{"formula": "ScBiSb2Se2Te4", "sg": "Pm, #6", "case": "biaxial ε∥ = +0.5%, (010) plane", "xc": "r²SCAN+D3(BJ)", "remark": "without LO-TO splitting", "highest phonon wavenumber at q = 0 (without LO–TO splitting) [cm⁻¹]": 232}
{"formula": "Bi2S2BrI", "sg": "Pmm2, #25", "case": "using the Lu2S2BrI cell parameters", "xc": "r²SCAN+D3(BJ)", "remark": "without LO-TO splitting", "highest phonon wavenumber at q = 0 (without LO–TO splitting) [cm⁻¹]": 293}
{"formula": "RbKCaO2 (rubidium potassium calcium oxide)", "sg": "I4mm, #107", "xc": "PBEsol", "remark": "without LO-TO splitting", "highest phonon wavenumber at q = 0 (without LO–TO splitting) [cm⁻¹]": 507}
{"formula": "intermetallic Sr2Pd2Ag", "sg": "Immm, #71", "case": "+2.25% shear, axes [010] and [100]", "xc": "PBEsol", "remark": "without LO-TO splitting", "highest phonon wavenumber at q = 0 (without LO–TO splitting) [cm⁻¹]": 171}
{"formula": "Ca2SnO4 (calcium tin oxide)", "sg": "P2_1/m, #11", "case": "4 GPa", "xc": "PBEsol", "remark": "without LO-TO splitting", "highest phonon wavenumber at q = 0 (without LO–TO splitting) [cm⁻¹]": 757}
{"formula": "Ag3Si2 (silver silicide)", "sg": "R-3m, #166", "case": "using the Cu3Si2 cell parameters", "xc": "SevenNet-l3i5 (machine-learned potential)", "remark": "without LO-TO splitting", "highest phonon wavenumber at q = 0 (without LO–TO splitting) [cm⁻¹]": 411}
{"formula": "intermetallic NbTaWMo", "sg": "Pmmm, #47", "xc": "HSE06", "remark": "without LO-TO splitting", "highest phonon wavenumber at q = 0 (without LO–TO splitting) [cm⁻¹]": 253}
{"formula": "Ag4TiTe4 (silver titanium telluride)", "sg": "I-42m, #121", "xc": "GAM", "remark": "without LO-TO splitting", "highest phonon wavenumber at q = 0 (without LO–TO splitting) [cm⁻¹]": 211}